Calculated properties

When BH3 adsorbed on hydroxylated monoclinic HfO2(-111) with 2.3 × 10¹⁴ terminal and 2.3 × 10¹⁴ bridging OH per cm² (adsorbed without dissociation, 0.76/nm²) is calculated with r2SCAN+rVV10 (remark: not checked against measurements), the binding energy relative to ½ B2H6 (negative = more stable than ½ B2H6) is -0.98 eV.
When the reaction GaCH3(g) → GaCH3* (adsorption of a growth species) on clean AlN(0001)-2×2 with Al adatoms (1.00 nm² cell) is calculated with ωB97M-V//r2SCAN+rVV10 (remark: not checked against measurements; includes a rearrangement of the surface), the adsorption energy E_ads (negative if bound) is -2.63 eV.
When the reaction As2(g) → As2* (adsorption of a growth species) on clean GaP(001)-2×4 with mixed dimers (2.36 nm² cell) is calculated with r2SCAN+rVV10 (remark: not checked against measurements; a bond of the slab itself opens), the adsorption energy E_ads (negative if bound) is -3.85 eV.
We ran BEEF-vdW on rescaled rev-vdW-DF2 geometries on atomic H on the Ru/Si-terminated CsCl-type RuSi(110) surface (1.4 H atoms/nm², most stable site) (remark: the same calculation in rev-vdW-DF2 missed its lab check on pure metals) and found that its ΔE_ads for ½ H2(g) + * → H* (negative if exothermic) is -0.05 eV.
We ran rev-vdW-DF2 on atomic Si on the Ta(110) surface (1.6 Si atoms/nm², most stable site) (remark: this method missed its lab check on pure metals) and found that its adsorption energy (Si taken from solid Si, negative if exothermic) is -0.61 eV.
We ran HSE06-D3//r2SCAN+rVV10 on AlMe3 adsorbed on Si(111), with one H on each top Si atom (coverage 0.87 per nm², intact) (remark: not checked against measurements) and found that its energy of adsorption from one-half of an isolated hexamethyldialuminum molecule is -0.03 eV.
When AlMe2Cl adsorbed on fluorinated monoclinic ZrO2(001), with 7.5 bridging F per nm² (coverage 0.93 per nm², intact) is calculated with rev-vdW-DF2//r2SCAN+rVV10 (remark: not checked against measurements), the adsorption energy referenced to half a gas-phase [AlMe2Cl]2 molecule is -1.09 eV.
We ran rev-vdW-DF2 on AlCl3/c-TaN(100), clean surface, distorted (adsorbed without dissociation, 0.65/nm²) (remark: the same calculation in r2SCAN+rVV10 missed its lab check; the thin slab distorts; the surface is metastable, as it has a lower form) and found that its binding energy relative to ½ Al2Cl6 (negative = more stable than ½ Al2Cl6) is -2.35 eV.
When Al(CH3)3 on a clean GaSb(110) slab (adsorbed without dissociation, 0.63/nm²) is calculated with RPBE-D3//r2SCAN+rVV10 (remark: the same calculation in r2SCAN+rVV10 missed its lab check), the energy of adsorption from one-half of an isolated hexamethyldialuminum molecule is -0.33 eV.
When AlMe2Cl adsorbed on hydroxylated MgO(111), with 13.1 bridging OH per nm² (coverage 1.09 per nm², intact) is calculated with HSE06-D3//r2SCAN+rVV10 (remark: not checked against measurements), the adsorption energy referenced to half a gas-phase [AlMe2Cl]2 molecule is -1.57 eV.
We ran ωB97M-V//r2SCAN+rVV10 on AlCl3 adsorbed on chlorinated α-Al2O3(0001), with 5.1 terminal Cl and 5.1 bridging OH per nm² (coverage 0.73 per nm², intact) (remark: not checked against measurements) and found that its binding energy relative to ½ Al2Cl6 (negative = more stable than ½ Al2Cl6) is -0.09 eV.
We ran r2SCAN+rVV10 on rescaled rev-vdW-DF2 geometries on atomic Si on the Al/Co-terminated CoAl(110) surface (1.5 Si atoms/nm², most stable site) (remark: the same calculation in rev-vdW-DF2 missed its lab check on pure metals; the slab may have a lower magnetic state; metastable, as a structure with a displaced host atom lies lower) and found that its adsorption energy (Si taken from solid Si, negative if exothermic) is -0.48 eV.
When AlMe2Cl adsorbed on α-quartz SiO2(10-10) with 7.6 vicinal silanols per nm² (coverage 0.76 per nm², intact) is calculated with ωB97M-V//r2SCAN+rVV10 (remark: the same calculation in r2SCAN+rVV10 missed its lab check), the adsorption energy referenced to half a gas-phase [AlMe2Cl]2 molecule is -0.69 eV.
We ran rev-vdW-DF2//r2SCAN+rVV10 on the reaction GaCH3(g) → GaCH3* (adsorption of a growth species) on clean GaN(10-10) (1.32 nm² cell) (remark: not checked against measurements) and found that its adsorption energy E_ads (negative if bound) is -2.27 eV.
When AlMe2Cl adsorbed on hydroxylated anatase TiO2(001), with 4.7 terminal OH per nm² (adsorbed without dissociation, 0.78/nm²) is calculated with rev-vdW-DF2//r2SCAN+rVV10 (remark: not checked against measurements; the real surface's reconstruction is left out; at best metastable, as a reacted form is lower in r2SCAN+rVV10), the adsorption energy referenced to half a gas-phase [AlMe2Cl]2 molecule is -0.82 eV.
We ran rev-vdW-DF2 on r2SCAN+rVV10 geometries on one CH4 molecule on free-standing monolayer h-BN with a triangular nine-atom hole (six B and three N) whose 9 rim atoms each carry one H (remark: r2SCAN+rVV10 missed its lab check on the few such cases measured) and found that its physical adsorption energy (negative = energetically favorable) is -0.168 eV.
We ran vdW-DF2 on monomeric trimethylaluminum on bare Ni(111) (adsorbed without dissociation, 1.20/nm²) (remark: the same calculation in r2SCAN+rVV10 missed its lab check; at best metastable, as a reacted form is lower in r2SCAN+rVV10) and found that its energy of adsorption from one-half of an isolated hexamethyldialuminum molecule is -0.35 eV.
We ran r2SCAN+rVV10 on rescaled rev-vdW-DF2 geometries on atomic B on the Si-terminated tetragonal MoSi2(112) surface (1.2 B atoms/nm², most stable site) (remark: the same calculation in rev-vdW-DF2 missed its lab check on pure metals) and found that its energy change on dissociating gaseous BH3 into one B adatom and 3/2 H2(g) (negative if energy is released) is 0.17 eV.
When AlMe3 adsorbed on hydroxylated wurtzite ZnO(0001), with 5.6 bridging OH per nm² (adsorbed without dissociation, 0.92/nm²) is calculated with rev-vdW-DF2//r2SCAN+rVV10 (remark: not checked against measurements; partly dissociated, with a bond stretched by over 18%; the slab has an unscreened polarization field; at best metastable, as a reacted form is lower in r2SCAN+rVV10; a bond of the surface opens), the energy of adsorption from one-half of an isolated hexamethyldialuminum molecule is -1.49 eV.
We ran rev-vdW-DF2 on an adatom of hydrogen on the (100)-oriented copper surface (hydrogen coverage of 1.7 nm⁻², most stable position) (remark: this method missed its lab check on pure metals) and found that its ΔE_ads for ½ H2(g) + * → H* (negative if exothermic) is -0.10 eV.
We ran RPBE on rescaled rev-vdW-DF2 geometries on an adatom of phosphorus on the (111)-oriented aluminum surface (phosphorus coverage of 2.0 nm⁻², most stable position) (remark: the same calculation in rev-vdW-DF2 missed its lab check on pure metals) and found that its energy change on dissociating gaseous PH3 into one P adatom and 3/2 H2(g) (negative if energy is released) is -0.69 eV.
When an adatom of nitrogen on the (10-10)-oriented ruthenium surface (nitrogen coverage of 1.4 nm⁻², most stable position) is calculated with BEEF-vdW on rescaled rev-vdW-DF2 geometries (remark: the same calculation in rev-vdW-DF2 missed its lab check on pure metals), the energy change on dissociating gaseous NH3 into one N adatom and 3/2 H2(g) (negative if energy is released) is 0.29 eV.
When one H2 molecule on free-standing monolayer 1H-MoS2 with one Mo vacancy is calculated with r2SCAN+rVV10 (remark: r2SCAN+rVV10 missed its lab check on the few such cases measured; the molecule can also react with the sheet), the physical adsorption energy (negative = energetically favorable) is -0.037 eV.
When atomic H on the Al/Sc-terminated Al3Sc(111) surface (1.1 H atoms/nm², most stable site) is calculated with r2SCAN+rVV10 on rescaled rev-vdW-DF2 geometries (remark: the same calculation in rev-vdW-DF2 missed its lab check on pure metals), the ΔE_ads for ½ H2(g) + * → H* (negative if exothermic) is -0.53 eV.